Task: estimate the DFT-PBE result for the (001) surface of Fe [Fm-3m] (18.7-Å-thick slab) (remark: doubtful).
Answer: WF 5.0 eV
Measurements on Fe (Im-3m) find a work function of 4.4 eV ((001) face, approximate value).

Q: What does DFT-PBEsol give for the (10-10) surface of RhCo [R-3m] (5.3-Å-thick slab)?
A: The WF is 4.8 eV.

Q: What does DFT-PBEsol give for the (11-20) surface of delta-WN (5.7-Å-thick slab)?
A: The WF is 4.5 eV.
Experiment gives WN (phase not stated) a work function of 5 eV (capacitor top electrode material).

Q: What does DFT (LDA) give for the (010) surface of MoGeSi [Fdd2] (4.4-Å-thick slab)?
A: The WF is 4.6 eV.

Q: What does rev-vdW-DF2 give for the (010) surface of TiPdSi2 [P21/m] (7.0-Å-thick slab)?
A: The WF is 4.7 eV.

Task: estimate the DFT-PBE result for the (11-20) surface of Zr2CS MAX phase (5.1-Å-thick slab).
Answer: WF 3.4 eV

Q: What does DFT-PBE give for the (111) surface of fluorite-type AuGa2 (10.5-Å-thick slab)?
A: The WF is 4.3 eV.

Q: What does DFT-PBE give for the (110) surface of CoCu2Ti [P4mm] (8.6-Å-thick slab)?
A: The WF is 4.3 eV.

Task: estimate the vdW-DF2 result for the (100) surface of AgCuIn4 [I422] (10.3 Å film).
Answer: WF 3.9 eV

Task: estimate the DFT-PBE result for the (100) surface of Sc2In2AlN5 [C2/m] (13.7-Å-thick slab).
Answer: WF 4.8 eV

Q: What does DFT-PBEsol give for a (001) film of TiC (about 13 Å thick, with Hf for the outermost Ti)?
A: The WF is 4.1 eV.

Task: estimate the DFT-PBEsol result for the (001) surface of MnP-type CrP [Pnma] (11.9 Å film) (remark: doubtful).
Answer: WF 4.9 eV